Calculated properties

CaLa₃S₄ (space group Pm3̄m, cubic) was studied in r2SCAN+rVV10, where its volume per atom equals 24.8 Å³/atom.

Within r2SCAN, Sc₃Pt₄Al (space group P4/mmm, tetragonal) (remark: metallic, and in good metals electrons carry most of the heat) is found to have a bulk-to-shear modulus ratio of 3.38, a longitudinal sound velocity of 4.39 km/s, a speed of sound (transverse waves) of 2.02 km/s, a mean sound speed of 2.28 km/s, a TD of 265 K and a glass limit of κ_lat of 0.71 W/mK.

La2RhIr3Sn4 (space group P-4m2) was studied in r2SCAN, where its abs. cross section per particle volume (small sphere in water, 400–700 nm) equals 19 μm²/μm³ and its abs. cross section per particle volume (small sphere in water, 700–1350 nm) equals 6.2 μm²/μm³.

Rb₃Mn₂F₇ (space group I4/mmm, tetragonal) was studied in r2SCAN+U, where its Rb 4p orbital occupancy per atom equals 6.0, its occupied Rb 4p band center relative to the valence band maximum equals -9.64 eV, its Mn 3d orbital occupancy per atom equals 5.2, its occupied Mn 3d band center relative to the valence band maximum equals -1.63 eV, its F 2p orbital occupancy per atom equals 5.8 and its occupied F 2p band center relative to the valence band maximum equals -3.82 eV.